DFT results

[Quantum ESPRESSO (PBE, equivalent core)] S-bridged Si dimer terminated by H (left) and SH (right) at a strain of +1%: right-atom Si 2p core level shift = 1.05 eV
[Quantum ESPRESSO (PBE, equivalent core)] Si(O)(O)–O–Si dimer capped with NC on the left and H on the right (+1% strain): right-atom Si 2p core level shift = 1.24 eV
[Quantum ESPRESSO (PBE, equivalent core)] CH3-functionalized Si surface made up of H-Si-Si-CH3 dimers: right-atom Si 2p core level shift = 0.37 eV
[r2SCAN ΔSCF with a full core hole] Si(O)–Si dimer with F bonded to the left atom and SH to the right: right-atom Si 2p core level shift = 0.46 eV